DFT results

compound, system, functional, remark, result
amorphous indium gallium zinc oxide with an atomic ratio of In:Ga:Zn = 1:1:2, "O atom (neighbours Ga at 1.83 Å (which has 4 O), Zn at 1.89 Å (4 O), Zn at 1.95 Å (4 O)), defect-free, quenched sample 1, 1 eV broadening, energy scale calibrated to ZnO's measured peak", r2SCAN with a full core hole, such values missed their lab check; a learned potential made the glass, "O K-edge onset energy (σ = 0.25 Mb) 532.38 eV; E_centroid (O K-edge XAS, 528–548 eV) 538.58 eV; energy position of peak 1 of 4 in the O K-edge X-ray absorption near-edge structure 534.5 eV; photon energy of O K-edge absorption peak 2 of 4 536.2 eV; O K-edge photoabsorption peak location (no. 3 of 4) 541.7 eV; energy of the 4th of 4 peaks in the oxygen K-edge X-ray absorption spectrum 546.0 eV"
"InGaZnO4 (amorphous, low density, 5.53 g/cm³)", "O atom (neighbours Ga at 1.85 Å (which has 4 O), Ga at 1.87 Å (4 O), Zn at 1.96 Å (4 O)), defect-free, quenched sample 4, 1 eV broadening, energy scale calibrated to ZnO's measured peak", r2SCAN with half a core hole, such values missed their lab check; a learned potential made the glass, "O K-edge onset energy (σ = 0.25 Mb) 532.62 eV; E_centroid (O K-edge XAS, 528–548 eV) 539.28 eV; energy position of peak 1 of 3 in the O K-edge X-ray absorption near-edge structure 536.1 eV; photon energy of O K-edge absorption peak 2 of 3 538.1 eV; O K-edge photoabsorption peak location (no. 3 of 3) 540.6 eV"
amorphous indium gallium zinc oxide with an atomic ratio of In:Ga:Zn = 1:3:6, "O atom (neighbours Ga at 1.90 Å (which has 4 O), Zn at 1.99 Å (4 O), Zn at 2.05 Å (5 O), Zn at 2.21 Å (4 O)), defect-free, quenched sample 3, 1 eV broadening, energy scale calibrated to ZnO's measured peak", r2SCAN with a full core hole, such values missed their lab check; a learned potential made the glass, "O K-edge onset energy (σ = 0.25 Mb) 532.21 eV; E_centroid (O K-edge XAS, 528–548 eV) 538.66 eV; energy position of peak 1 of 3 in the O K-edge X-ray absorption near-edge structure 534.5 eV; photon energy of O K-edge absorption peak 2 of 3 539.0 eV; O K-edge photoabsorption peak location (no. 3 of 3) 545.2 eV"
amorphous indium gallium zinc oxide with an atomic ratio of In:Ga:Zn = 2:1:2, "O atom (neighbours Ga at 1.88 Å (which has 4 O), Zn at 2.07 Å (4 O), In at 2.25 Å (6 O), In at 2.37 Å (5 O); 2.31 Å from the defect) at an O vacancy (charge +2; the missing O was bonded to 2 In and 1 Zn; nearest metals In at 2.1 Å, In at 2.4 Å, Zn at 2.7 Å, Ga at 3.1 Å and Zn at 3.4 Å), 1 eV broadening, energy scale calibrated to ZnO's measured peak", r2SCAN with half a core hole, such values missed their lab check; a learned potential made the glass, "O K-edge onset energy (σ = 0.25 Mb) 530.98 eV; E_centroid (O K-edge XAS, 528–548 eV) 538.33 eV; energy position of peak 1 of 2 in the O K-edge X-ray absorption near-edge structure 534.3 eV; photon energy of O K-edge absorption peak 2 of 2 537.5 eV"
amorphous indium gallium zinc oxide with an atomic ratio of In:Ga:Zn = 3:1:2, "O atom (neighbours Zn at 2.01 Å (which has 4 O), In at 2.14 Å (5 O), In at 2.21 Å (6 O), In at 2.23 Å (5 O)), defect-free, quenched sample 4, 1 eV broadening, energy scale calibrated to ZnO's measured peak", r2SCAN with a full core hole, such values missed their lab check; a learned potential made the glass, "O K-edge onset energy (σ = 0.25 Mb) 531.42 eV; E_centroid (O K-edge XAS, 528–548 eV) 538.18 eV; energy position of peak 1 of 3 in the O K-edge X-ray absorption near-edge structure 532.7 eV; photon energy of O K-edge absorption peak 2 of 3 537.3 eV; O K-edge photoabsorption peak location (no. 3 of 3) 540.1 eV"
amorphous ternary oxide containing indium and zinc in a mole ratio of 1 to 1, "O atom (neighbours Zn at 1.93 Å (which has 4 O), In at 2.08 Å (5 O), Zn at 2.12 Å (4 O), In at 2.24 Å (6 O); 2.93 Å from the defect) at an O vacancy (charge +2; the missing O was bonded to 1 In and 3 Zn; nearest metals Zn at 2.3 Å, Zn at 2.3 Å, Zn at 2.5 Å, In at 2.5 Å and Zn at 3.0 Å), 1 eV broadening, energy scale calibrated to ZnO's measured peak", r2SCAN with half a core hole, such values missed their lab check; a learned potential made the glass, "O K-edge onset energy (σ = 0.25 Mb) 531.23 eV; E_centroid (O K-edge XAS, 528–548 eV) 538.69 eV; energy position of peak 1 of 3 in the O K-edge X-ray absorption near-edge structure 534.2 eV; photon energy of O K-edge absorption peak 2 of 3 537.3 eV; O K-edge photoabsorption peak location (no. 3 of 3) 540.9 eV"
amorphous indium gallium zinc oxide with an atomic ratio of In:Ga:Zn = 1:1:4, "O atom (neighbours Ga at 1.82 Å (which has 4 O), Ga at 1.87 Å (4 O), Zn at 2.02 Å (5 O)), defect-free, quenched sample 2, rearranged to a lower form, 1 eV broadening, energy scale calibrated to ZnO's measured peak", LAK with a full core hole on r2SCAN geometries, such values missed their lab check; a learned potential made the glass, "O K-edge onset energy (σ = 0.25 Mb) 532.16 eV; E_centroid (O K-edge XAS, 528–548 eV) 538.81 eV; energy position of peak 1 of 3 in the O K-edge X-ray absorption near-edge structure 535.0 eV; photon energy of O K-edge absorption peak 2 of 3 537.7 eV; O K-edge photoabsorption peak location (no. 3 of 3) 544.0 eV"
amorphous In-Ga oxide (In:Ga = 3:1), "O atom (neighbours Ga at 1.82 Å (which has 4 O), In at 2.19 Å (6 O), In at 2.31 Å (6 O), In at 2.41 Å (6 O)), defect-free, quenched sample 3, 1 eV broadening, energy scale calibrated to ZnO's measured peak", LAK with a full core hole on r2SCAN geometries, such values missed their lab check; a learned potential made the glass, "O K-edge onset energy (σ = 0.25 Mb) 532.24 eV; E_centroid (O K-edge XAS, 528–548 eV) 538.07 eV; energy position of peak 1 of 4 in the O K-edge X-ray absorption near-edge structure 534.0 eV; photon energy of O K-edge absorption peak 2 of 4 536.2 eV; O K-edge photoabsorption peak location (no. 3 of 4) 538.8 eV; energy of the 4th of 4 peaks in the oxygen K-edge X-ray absorption spectrum 541.2 eV"
Ga2O3 in the amorphous phase, "O atom (neighbours Ga at 1.85 Å (which has 4 O), Ga at 1.89 Å (5 O), Ga at 2.04 Å (5 O); 2.37 Å from the defect) at an O vacancy (charge +2; the missing O was bonded to 3 Ga; nearest metals Ga at 2.1 Å, Ga at 2.1 Å, Ga at 2.3 Å, Ga at 2.7 Å and Ga at 3.1 Å), 1 eV broadening, energy scale calibrated to ZnO's measured peak", r2SCAN with a full core hole, such values missed their lab check; a learned potential made the glass, "O K-edge onset energy (σ = 0.25 Mb) 532.69 eV; E_centroid (O K-edge XAS, 528–548 eV) 538.69 eV; energy position of peak 1 of 2 in the O K-edge X-ray absorption near-edge structure 534.1 eV; photon energy of O K-edge absorption peak 2 of 2 540.4 eV"
amorphous indium gallium zinc oxide with an atomic ratio of In:Ga:Zn = 5:1:3, "O atom (of a hydroxyl; neighbours Zn at 2.03 Å (which has 4 O), In at 2.36 Å (6 O), In at 2.39 Å (6 O); H at 0.969 Å; 0.97 Å from the defect) at interstitial H (charge +1; as a hydroxyl; nearest metals Zn at 2.4 Å, In at 2.7 Å, Ga at 2.8 Å, In at 2.8 Å and Zn at 3.0 Å), 1 eV broadening, energy scale calibrated to ZnO's measured peak", r2SCAN with half a core hole, such values missed their lab check; a learned potential made the glass, "O K-edge onset energy (σ = 0.25 Mb) 533.43 eV; E_centroid (O K-edge XAS, 528–548 eV) 539.49 eV; energy position of peak 1 of 2 in the O K-edge X-ray absorption near-edge structure 537.1 eV; photon energy of O K-edge absorption peak 2 of 2 539.5 eV"
In2O3 in the amorphous phase, "O atom (of a hydroxyl; neighbours In at 2.17 Å (which has 6 O), In at 2.35 Å (6 O); H at 0.995 Å; 0.99 Å from the defect) at interstitial H (charge +1; as a hydroxyl; nearest metals In at 2.4 Å, In at 2.4 Å, In at 2.8 Å, In at 2.9 Å and In at 3.3 Å), 1 eV broadening, energy scale calibrated to ZnO's measured peak", r2SCAN with half a core hole, such values missed their lab check; a learned potential made the glass, "O K-edge onset energy (σ = 0.25 Mb) 532.44 eV; E_centroid (O K-edge XAS, 528–548 eV) 539.62 eV; energy position of peak 1 of 5 in the O K-edge X-ray absorption near-edge structure 534.2 eV; photon energy of O K-edge absorption peak 2 of 5 537.2 eV; O K-edge photoabsorption peak location (no. 3 of 5) 539.6 eV; energy of the 4th of 5 peaks in the oxygen K-edge X-ray absorption spectrum 541.1 eV"
amorphous indium gallium zinc oxide with an atomic ratio of In:Ga:Zn = 4:2:3, "O atom (neighbours Zn at 2.02 Å (which has 5 O), Zn at 2.04 Å (4 O), In at 2.17 Å (6 O), In at 2.21 Å (5 O)), defect-free, quenched sample 3, 1 eV broadening, energy scale calibrated to ZnO's measured peak", LAK with a full core hole on r2SCAN geometries, such values missed their lab check; a learned potential made the glass, "O K-edge onset energy (σ = 0.25 Mb) 531.66 eV; E_centroid (O K-edge XAS, 528–548 eV) 538.37 eV; energy position of peak 1 of 4 in the O K-edge X-ray absorption near-edge structure 533.3 eV; photon energy of O K-edge absorption peak 2 of 4 537.0 eV; O K-edge photoabsorption peak location (no. 3 of 4) 538.9 eV; energy of the 4th of 4 peaks in the oxygen K-edge X-ray absorption spectrum 542.1 eV"